{"formula": "TaWS2Te2", "sg": "P-6m2", "case": "Nb substituting for Ta, 25% Nb", "xc": "r²SCAN+rVV10+SOC", "remark": "doubtful: the cells may differ in a second way, such as a distortion that only some of them made, so their differences needn't come from the stated change", "density of states within about 0.4 eV of the Fermi level [states/eV per atom]": 0.523}
{"formula": "Cu5Co3", "sg": "P2/m", "xc": "DFT (r2SCAN)", "density of states within about 0.4 eV of the Fermi level [states/eV per atom]": 0.580, "spin polarisation near the Fermi level [%]": -52.15, "largest spin moment on one atom [μB]": 1.869}
{"formula": "Zr8Sc", "sg": "P6/mmm", "xc": "DFT (r2SCAN)", "volume [Å³/atom]": 23.1}
{"formula": "CoTi2", "case": "film, in (001) orientation,, film thickness ~10 Å, {100}-oriented with respect to the parent cubic axes, Nb in place of the outermost Ti", "xc": "HSE12s", "density of states within about 0.2 eV of the Fermi level [states/eV per atom]": 0.538, "spin polarisation near the Fermi level [%]": -30.41, "largest spin moment on one atom [μB]": 1.934}
{"formula": "Fe3Ga", "case": "(10-10) film, about 13 Å thick, with Ti for the outermost Fe", "xc": "DFT (r2SCAN)", "remark": "doubtful", "work function [eV]": 3.78}
{"formula": "AuAsTe4", "sg": "C2/m", "case": "(010) face, 6.3 Å slab", "xc": "MGGAC", "electron affinity [eV]": 5.15}
{"formula": "Cs2Cd2OSe2", "sg": "C2/m", "case": "(010) surface, 10.8 Å film", "xc": "DFT-PBEsol", "electron affinity [eV]": 2.85}
{"formula": "PdMoWV", "sg": "I4mm", "xc": "hybrid DFT (HSE06)", "calculated band gap [eV]": 0.00}